When RaSiO3 (space group P212121) is calculated with DFT-r2SCAN, the energy separation between the two highest valence bands is 0.00 eV.
We ran r²SCAN+rVV10 on CeK2Pd3S6 (space group Fmmm, #69) and found that its energy separation between the two highest valence bands is 0.05 eV.
When KAlSi3O8 (space group P-1) is calculated with DFT-r2SCAN, the energy separation between the two highest valence bands is 0.05 eV.
We ran r²SCAN+rVV10 on BiBr6KTl2 (space group R3, #146) and found that its energy separation between the two highest valence bands is 0.09 eV.